Computed values

crystal & symmetry & functional & remark & Mo₂TiTe₆–Zr₂TiTe₆ mixing energy (R3̄ endmembers as reference) [meV per atom] \\
\hline
rhombohedral ZrMoTiTe₆ & No. 146 & PBEsol+SOC & doubtful: it includes the strain energy of another functional's geometry & 34.88 \\